Computed values

gaseous RhOF2, name: difluorooxorhodium / PBE0-D3(BJ)//ωB97X-D3(BJ) (remark: not checked against measurements; a ground state's spin is unsure) / adiabatic ionization energy 11.39 eV